We ran HSE06 on r2SCAN geometries on a Zn atom (bonded to 4 O at 1.97 to 2.04 Å) in InGaZnO4 (amorphous, low density, 4.75 g/cm³) (undefected host, quenched structure no. 4) (remark: such values missed their lab check; a learned potential made the glass) and found that its quadrupole coupling C_Q of ⁶⁷Zn is 12.0 MHz.
When a Zn atom (bonded to 4 O at 1.90 to 2.10 Å) in In-Ga-Zn oxide (amorphous, 2:1:2 metal atomic ratio) (undefected host, quenched structure no. 3) is calculated with LAK on r2SCAN geometries (remark: such values missed their lab check; a learned potential made the glass), the quadrupole coupling C_Q of ⁶⁷Zn is -24.0 MHz.
We ran LAK on r2SCAN geometries on a Zn atom (bonded to 3 O; to 4 O without the defect; 2.20 Å from the defect) at an O vacancy (charge 0; the missing O was bonded to 1 Ga and 2 Zn; nearest metals Zn at 1.6 Å, Ga at 1.6 Å, Zn at 2.2 Å, Zn at 2.6 Å and Ga at 3.3 Å) in In-Ga-Zn oxide (amorphous, 1:3:6 metal atomic ratio) (remark: such values missed their lab check; a learned potential made the glass) and found that its quadrupole coupling C_Q of ⁶⁷Zn is 48.4 MHz.
We ran r²SCAN on a Zn atom (bonded to 4 O; 2.10 Å from the defect) at an O vacancy holding one H (charge -1; as H on metal; the missing O was bonded to 4 Zn; nearest metals Zn at 1.6 Å, Zn at 1.8 Å, Zn at 1.9 Å, Zn at 2.1 Å and Zn at 2.9 Å) in non-crystalline Ga-Zn oxide of metal composition Ga:Zn = 1:2 (remark: such values missed their lab check; a learned potential made the glass; it may ionize in a larger cell; metals trap two of the electrons, and in HSE06 such forms are almost never as stable as charge +1) and found that its quadrupole coupling C_Q of ⁶⁷Zn is -19.4 MHz and its field-gradient asymmetry η is 0.55.
When a Zn atom (bonded to 4 O; 3.37 Å from the defect) at interstitial H (charge +1; as a hydroxyl; nearest metals Zn at 2.4 Å, Zn at 2.5 Å, In at 2.5 Å, Zn at 2.5 Å and Ga at 2.6 Å) in In-Ga-Zn oxide (amorphous, 5:1:6 metal atomic ratio) is calculated with HSE06 on r2SCAN geometries (remark: such values missed their lab check; a learned potential made the glass), the quadrupole coupling C_Q of ⁶⁷Zn is 14.2 MHz.
We ran r²SCAN on a Zn atom (bonded to 4 O; 2.32 Å from the defect) at interstitial H (charge -1; as a hydroxyl; nearest metals Zn at 2.3 Å, Zn at 2.4 Å, Zn at 2.5 Å, In at 2.8 Å and Zn at 3.0 Å) in non-crystalline In-Zn oxide of metal composition In:Zn = 1:2 (remark: such values missed their lab check; a learned potential made the glass; metals trap two of the electrons, and in HSE06 such forms are almost never as stable as charge +1) and found that its quadrupole coupling C_Q of ⁶⁷Zn is -20.4 MHz and its field-gradient asymmetry η is 0.72.
When a Zn atom (bonded to 5 O at 1.95 to 2.45 Å) in non-crystalline In-Zn oxide of metal composition In:Zn = 1:3 (undefected host, quenched structure no. 2) is calculated with r²SCAN (remark: such values missed their lab check; a learned potential made the glass), the quadrupole coupling C_Q of ⁶⁷Zn is -21.8 MHz and the field-gradient asymmetry η is 0.19.
When a Zn atom (bonded to 4 O; 2.46 Å from the defect) at an O vacancy holding two H (charge +2; as one H on metal and a hydroxyl; the missing O was bonded to 1 In, 2 Ga and 1 Zn; nearest metals Zn at 1.8 Å, In at 2.0 Å, Ga at 2.4 Å, Ga at 2.8 Å and Ga at 3.2 Å) in In-Ga-Zn oxide (amorphous, 1:2:1 metal atomic ratio) is calculated with LAK on r2SCAN geometries (remark: such values missed their lab check; a learned potential made the glass; includes a lasting rearrangement of the glass; the sign means little, as η is near 1), the quadrupole coupling C_Q of ⁶⁷Zn is 12.7 MHz.
We ran HSE06 on r2SCAN geometries on a Zn atom (bonded to 3 O; to 4 O without the defect; 1.73 Å from the defect) at an O vacancy (charge 0; the missing O was bonded to 1 Ga and 2 Zn; nearest metals Ga at 1.5 Å, Zn at 1.7 Å, Zn at 1.7 Å, Zn at 3.4 Å and Zn at 3.4 Å) in In-Ga-Zn oxide (amorphous, 1:1:4 metal atomic ratio) (remark: such values missed their lab check; a learned potential made the glass) and found that its quadrupole coupling C_Q of ⁶⁷Zn is 14.6 MHz.
We ran r²SCAN on a Zn atom (bonded to 4 O; 2.71 Å from the defect) at an O vacancy (charge 0; the missing O was bonded to 3 In and 1 Zn; nearest metals In at 1.7 Å, In at 1.8 Å, In at 2.7 Å, Zn at 2.7 Å and In at 3.6 Å) in In-Ga-Zn oxide (amorphous, 5:1:3 metal atomic ratio) (remark: such values missed their lab check; a learned potential made the glass) and found that its quadrupole coupling C_Q of ⁶⁷Zn is -28.8 MHz and its field-gradient asymmetry η is 0.87.
When a Zn atom (bonded to 5 O at 1.94 to 2.14 Å) in non-crystalline In-Zn oxide of metal composition In:Zn = 2:1 (undefected host, quenched structure no. 1) is calculated with LAK on r2SCAN geometries (remark: such values missed their lab check; a learned potential made the glass; the sign means little, as η is near 1), the quadrupole coupling C_Q of ⁶⁷Zn is -10.9 MHz.
We ran HSE06 on r2SCAN geometries on a Zn atom (neighbours O at 1.85, 1.89 and 1.94 Å; nearest metal Zn at 2.93 Å; 2.16 Å from the defect) at an O vacancy (charge +2; the missing O was bonded to 1 In and 3 Zn; nearest metals Zn at 2.0 Å, Zn at 2.2 Å, Zn at 2.5 Å, In at 2.6 Å and Zn at 3.4 Å) in non-crystalline In-Zn oxide of metal composition In:Zn = 1:1 (remark: such values missed their lab check; a learned potential made the glass) and found that its quadrupole coupling C_Q of ⁶⁷Zn is 53.2 MHz and its field-gradient asymmetry η is 0.34.
When a Zn atom (bonded to 4 O at 1.95 to 2.02 Å) in In-Ga-Zn oxide (amorphous, 2:1:3 metal atomic ratio) (undefected host, quenched structure no. 1) is calculated with r2SCAN with semicore states (remark: such values missed their lab check; a learned potential made the glass), the quadrupole coupling C_Q of ⁶⁷Zn is 20.0 MHz.
When a Zn atom (bonded to 5 O; 3.73 Å from the defect) at an O vacancy (charge +2; the missing O was bonded to 2 Ga and 1 Zn; nearest metals Zn at 2.0 Å, Ga at 2.2 Å, Ga at 2.3 Å, Ga at 2.5 Å and Ga at 3.3 Å) in In-Ga-Zn oxide (amorphous, 2:1:1 metal atomic ratio) is calculated with LAK on r2SCAN geometries (remark: such values missed their lab check; a learned potential made the glass), the quadrupole coupling C_Q of ⁶⁷Zn is -21.8 MHz.
We ran LAK on r2SCAN geometries on a Zn atom (bonded to 5 O; 3.99 Å from the defect) at an O vacancy holding one H (charge -1; as H on metal; the missing O was bonded to 2 Ga and 2 Zn; nearest metals Ga at 1.3 Å, Zn at 1.8 Å, Zn at 2.1 Å, Zn at 3.2 Å and Zn at 3.4 Å) in amorphous Ga-Zn oxide (Ga:Zn = 1:1) (remark: such values missed their lab check; a learned potential made the glass; metals trap two of the electrons, and in HSE06 such forms are almost never as stable as charge +1) and found that its quadrupole coupling C_Q of ⁶⁷Zn is 15.9 MHz.
We ran r²SCAN on a Zn atom (bonded to 4 O; 3.61 Å from the defect) at an O vacancy (charge +2; the missing O was bonded to 2 In and 2 Zn; nearest metals In at 1.8 Å, Zn at 2.2 Å, Zn at 2.5 Å, In at 2.9 Å and Zn at 3.2 Å) in amorphous In-Zn oxide (In:Zn = 1:5) (remark: such values missed their lab check; a learned potential made the glass) and found that its quadrupole coupling C_Q of ⁶⁷Zn is -12.6 MHz and its field-gradient asymmetry η is 0.78.